First-principles data

Ho2O2(CN2) in P-3m1 / r2SCAN / m_h (∥ ab) 2.7 m₀ / effective mass of holes in the c direction 3.5 m₀
potassium copper phosphate in Pbca / r2SCAN / electron effective mass along [100] 3.6 m₀ / effective electron mass in the b direction 14 m₀
C16H14N2O3 in P-1 / r2SCAN + SOC / VB spin splitting 0.00 meV / α (VB spin splitting) 0.00 eV Å / CB spin splitting 0.00 meV / linear spin-splitting coefficient of the conduction band 0.00 eV Å
InCrSbO6 in P42nm / HSE06 / theoretical E_g 2.11 eV
TlAg2ICl6 in P1 / r2SCAN+rVV10 / theoretical minimum direct band gap 1.34 eV / theoretical band gap with SOC 1.20 eV
CrRhPt4 in Fddd / r2SCAN / magnitude of m_s(Cr) with SOC 3.03 μB
Ru2HfSi in P4/mmm / r2SCAN / Fermi-level density of states 0.067 per eV per atom
K4IrO5 in I4 / r2SCAN / magnitude of m_s(Ir) with SOC 0.97 μB / magnitude of m_s(O) with SOC 0.23 μB
CaRh6SbAs3 in P-6m2 / r2SCAN / minimum Rh–As interatomic distance 2.44 angstrom / minimum Rh–Sb interatomic distance 2.61 angstrom / minimum Ca–As interatomic distance 3.07 angstrom
CaCu3Al2 in Cmmm / r2SCAN / Fermi-level density of states 0.37 per eV per atom
Na2DyHoTe4 in P2/m / r2SCAN+rVV10 / mean atomic volume 30.8 A^3/atom
Au2AlTe3 in Cc / r2SCAN+rVV10 (remark: metallic, and in good metals electrons carry most of the heat) / bulk/shear modulus ratio 4.53 / longitudinal wave speed c_L 3.21 km s⁻¹ / shear sound velocity 1.33 km s⁻¹ / average acoustic velocity 1.50 km s⁻¹ / Debye temperature T_D 145 K / minimum lattice thermal conductivity κ_min 0.34 W/m-K